Computed values

Compound & Space group & Case & Functional & Result \\
\hline
YCoAl2 (001) surface & Cmcm, orthorhombic & film 10.5 angstroms in thickness & PBEsol & surface formation energy 1.74 J m⁻² \\
Heusler TiFe2Si & - & - & BEEF-vdW & atomic volume 11.5 A^3/atom \\
InGa3Al2N4P2 & C2, monoclinic & - & r2SCAN & ρ 4.723 g/cm3; average nearest-neighbor distance ⟨d_NN⟩ 2.045 Å; a-axis lattice constant 4.908 Å; lattice parameter b 14.48 Å; c 4.908 Å; interaxial angle β in the conventional cell 90.42 degrees \\
La2Ir3PtSn4 & P-4m2, tetragonal & neutral Pt interstitial, periodic cell with 30 atoms & r2SCAN+D3(BJ)+SOC & density of electronic states g(E) within roughly 0.4 eV on either side of the Fermi level 0.579 states/eV per atom \\